Computed values

Within r2SCAN+rVV10, SiH3(NMe2) adsorbed on α-cristobalite SiO2(101) with 4.9 single silanols per nm² (coverage 0.61 per nm², intact) is found to have a shortest O-H···N hydrogen bond length, from surface H to acceptor N of 1.67 Å, a largest-magnitude change in Si-N bond length on adsorption (signed) of 0.036 Å, a largest-magnitude change in C-N bond length on adsorption (signed) of 0.018 Å and a largest-magnitude change in Si-H bond length on adsorption (signed) of -0.016 Å.